Simulation summary

In6P5As [C222, orthorhombic] by DFT-r2SCAN → electron effective mass m* 0.06 m_e
Zn2HfSnO6 [R3], +1.6% biaxial strain in the (10-10) plane by DFT-r2SCAN → electron effective mass m* 0.31 m_e
Ag3PS4 [Pmn2_1, orthorhombic], +3.6% biaxial strain in (001), no Poisson relaxation by DFT-PBEsol → electron effective mass m* 0.18 m_e
Zn2InAlO5 [P6_3/mmc, hexagonal] by WC → electron effective mass m* 0.25 m_e
2H-WSe2 by rVV10 → electron effective mass m* 0.51 m_e
ScLaInAlO6 [R3, rhombohedral] by DFT-r2SCAN → electron effective mass m* 0.47 m_e
Ga2Al2SbPAs2 [Aem2] by TPSS → electron effective mass m* 0.15 m_e
GeSi2C3 [P6_3mc, hexagonal] by DFT-PBEsol → electron effective mass m* 0.44 m_e